{"formula": "CaLaYCu6", "sg": "P6/mmm", "xc": "PET-OMat-S (machine-learned potential)", "atomic volume [Å³/atom]": 19.6}
{"formula": "Sr2NiO2Cl2", "sg": "I4/mmm", "case": "spins alternating (110) planes", "xc": "HSE06", "remark": "doubtful: the run may have ended in a false, metastable or unconverged electronic or spin state", "magnetic moment [Bohr magnetons per atom]": 0.00}
{"formula": "Ba2Li6In", "sg": "P-3m1", "case": "+3% uniaxial strain along [0001], other dimensions held", "xc": "HSE06", "calculated E_g [eV]": 0.00}
{"formula": "BeHg4Se3S2", "sg": "Imm2", "case": "at 2 GPa", "xc": "r²SCAN", "calculated E_g [eV]": 0.00}
{"formula": "Co2NiCu", "sg": "P21/m", "xc": "HSE06", "remark": "doubtful", "atomic volume [Å³/atom]": 11.9}
{"formula": "YBa2Ag3O6", "sg": "P4/mmm", "xc": "r²SCAN", "heat of formation [eV per atom]": -1.83}
{"formula": "CS2", "sg": "Cmce", "case": "at 1 GPa", "xc": "HSE06+D3", "atomic volume [Å³/atom]": 25.0}
{"formula": "Ta6WSi", "sg": "Pm-3", "xc": "PBEsol", "bulk elastic modulus [GPa]": 218}
{"formula": "C10H10O4S2", "sg": "P-1", "case": "at 8 GPa", "xc": "r2SCAN+D3(BJ)", "harmonic mean of the directional hole effective masses [m_e]": 0.983}
{"formula": "Li4RhAg3", "sg": "R-3m", "xc": "HSE06", "single-crystal elastic constant C33 [GPa]": 106.5, "single-crystal elastic constant C44 [GPa]": 15.52, "Poisson's ratio (Hill)": 0.346, "polycrystalline longitudinal sound velocity [km s⁻¹]": 3.471, "transverse sound velocity v_t of the polycrystalline aggregate [km s⁻¹]": 1.684, "elastic Debye temperature θ_D [K]": 230.9}
{"formula": "Sc3RuIr2Ga3", "sg": "P-62m", "xc": "LDA", "remark": "doubtful: it includes the strain energy of another functional's geometry", "heat of formation [eV per atom]": -0.80}
{"formula": "HfPd9Sn2", "sg": "P4/mmm", "xc": "SCAN", "near-Fermi-level density of states (DOS, window half-width ≈ 0.4 eV) [states/eV per atom]": 0.266}
{"formula": "Ti2MoCo6Ni3", "sg": "R3m", "xc": "PBEsol", "heat of formation [eV per atom]": -0.29}
{"formula": "EuPtAl2", "sg": "R-3m", "xc": "PBEsol", "magnetic moment [Bohr magnetons per atom]": 1.82}
{"formula": "Zr3Co2Cu", "sg": "P4/mmm", "case": "(001) plane strained biaxially by +1%", "xc": "LDA", "near-Fermi-level density of states (DOS, window half-width ≈ 0.2 eV) [states/eV per atom]": 0.945}
{"formula": "Cu4Rh", "sg": "I4/m", "xc": "PBEsol", "calculated E_g [eV]": 0.00}
{"formula": "RhNi7", "sg": "Fm-3m", "xc": "PBEsol", "heat of formation [eV per atom]": 0.03}
{"formula": "SrMnNiGe2", "sg": "C2", "xc": "SOGGA", "magnetic moment [Bohr magnetons per atom]": 0.64}
{"formula": "SnBrI", "sg": "Pnma", "case": "(001) plane strained biaxially by +0.5%", "xc": "rVV10", "harmonic mean of the directional hole effective masses [m_e]": 0.552, "total energy per atom referenced to zero strain [meV/atom]": 0.137, "average in-plane stress (tensile positive) [GPa]": 0.120}
{"formula": "Na5FCl4", "sg": "I4/mmm", "xc": "SevenNet-l3i5+D3(BJ) (machine-learned potential)", "atomic volume [Å³/atom]": 21.9}
{"formula": "ZrMo2S8", "sg": "C2/m", "xc": "PBEsol+DMFT", "maximum dynamically screened moment of a d shell in the paramagnetic state [Bohr magnetons]": 0.027, "highest instantaneous on-site magnetic moment of the d electrons [Bohr magnetons]": 1.737, "ratio of the quasiparticle effective mass to the band mass": 1.040}
{"formula": "ScTaCoSi2", "sg": "C2/m", "case": "at 2 GPa", "xc": "r²SCAN", "near-Fermi-level density of states (DOS, window half-width ≈ 0.2 eV) [states/eV per atom]": 0.599}
{"formula": "Pd2SnS6", "sg": "C2/m", "case": "on the lattice of Pd2GeS6", "xc": "r2SCAN+D3(BJ)", "lowest photon energy hν with α ≥ 10 μm⁻¹ [eV]": 1.488, "spectral reflectance at 589 nm [%]": 51.08, "refractive index at 589 nm": 4.333, "absorption index k at 589 nm": 2.643, "refractive index at 193 nm": 1.802, "absorption index k at 193 nm": 1.098}
{"formula": "YInC3N6", "sg": "Cm", "xc": "PET-OMAD-S (machine-learned potential)", "remark": "without LO-TO splitting", "top zone-centre optical mode [cm⁻¹]": 2090}